Computed values

bare NiAl(110), surface Al atom (bonded to 6 Ni and 4 Al, and to I of the adsorbate; 0.1 Å above the adsorbate-free surface's top heavy atom; one of 2 alike) beside intact adsorbed TiI4, coverage 1.08 per nm²
functional: RPBE ΔSCF on r²SCAN+rVV10 geometries
remark: its lab check passed, but had no case like this; at best metastable, as a reacted form is lower
E_B(Al 2p3/2) − E_B(substrate Al 2p3/2): 0.27 eV